Simulation summary

monoclinic Bi$_{2}$RuO$_{6}$ in Cm; r²SCAN+rVV10; formation energy -1.2 eV atom⁻¹
hexagonal Mn$_{2}$GaN in P6$_{3}$/mmc; r²SCAN; formation energy -0.4 eV atom⁻¹
Bi2Mg8Te5 in I-4m2; r²SCAN+rVV10; formation energy -0.8 eV atom⁻¹
tetragonal TiIr$_{2}$O$_{6}$ in P4$_{2}$/mnm; r²SCAN; formation energy -1.7 eV atom⁻¹
rhombohedral Mn$_{2}$VS$_{3}$ in R$\bar{3}$m; r²SCAN+rVV10; formation energy -1.2 eV atom⁻¹
BiTiSiO5 in P-1; r²SCAN+U+rVV10; formation energy -2.6 eV atom⁻¹
triclinic SrSc$_{2}$SiO$_{6}$ in P$\bar{1}$; r²SCAN; formation energy -3.4 eV atom⁻¹
K3W2Br9 in P63/m; HSEsol; formation energy -1.1 eV atom⁻¹
Mo3O5 in P-1; HSE; formation energy -1.7 eV atom⁻¹
triclinic Y$_{2}$NbS$_{5}$ in P$\bar{1}$; r²SCAN+rVV10; formation energy -1.9 eV atom⁻¹
monoclinic CaSc$_{2}$Si$_{2}$ in P2/c; r²SCAN; formation energy -0.7 eV atom⁻¹
Pa2GeS in I41/amd; r²SCAN; formation energy -1.2 eV atom⁻¹
monoclinic Hf$_{3}$TiN$_{5}$ in Cm; r²SCAN; formation energy -1.8 eV atom⁻¹
monoclinic V$_{3}$NiSb$_{5}$ in C2/m; r²SCAN+rVV10; formation energy -0.2 eV atom⁻¹
monoclinic CoBTe$_{3}$ in P2$_{1}$; r²SCAN+rVV10; formation energy 0.0 eV atom⁻¹
rhombohedral YHf$_{3}$N$_{3}$ in R$\bar{3}$m; r²SCAN; formation energy -1.7 eV atom⁻¹
monoclinic AlIrO$_{3}$ in Pc; r²SCAN; formation energy -2.0 eV atom⁻¹
orthorhombic YBiS$_{3}$ in Pnma; r²SCAN; formation energy -1.4 eV atom⁻¹
triclinic Hf$_{3}$O$_{5}$ in P$\bar{1}$; r²SCAN; formation energy -3.5 eV atom⁻¹
rhombohedral CoTcO$_{3}$ in R32; r²SCAN; formation energy -1.4 eV atom⁻¹
monoclinic LaYMo$_{2}$N$_{6}$ in P2$_{1}$/m; r²SCAN; formation energy -1.1 eV atom⁻¹
trigonal Ni$_{2}$Pd$_{3}$ in P$\bar{3}$m1; r²SCAN; formation energy 0.1 eV atom⁻¹
rhombohedral NbO$_{2}$F in R3m; r²SCAN; formation energy -2.8 eV atom⁻¹
CoMoN2 in P63/mmc, no spin; r²SCAN; formation energy -0.2 eV atom⁻¹